Computed values

Q: What does r²SCAN ΔSCF on r²SCAN+rVV10 geometries give for a surface Co atom (bonded to 9 Co, and to 2 C of the adsorbate; 0.2 Å above the adsorbate-free surface's top heavy atom) beside intact adsorbed Mo(C6H6)2 on clean Co(0001) (coverage 1.19 per nm²) (remark: its lab check passed, but had no case like this; partly dissociated, with a bond stretched by over 18%; about the mean of a spin-split line)?
A: The Co 2p3/2 CLS relative to the substrate component is -0.11 eV, the initial-state term of ΔEB(Co 2p3/2) relative to the substrate line is -0.09 eV and the final-state contribution to the Co 2p3/2 core-level shift relative to the substrate peak is -0.02 eV.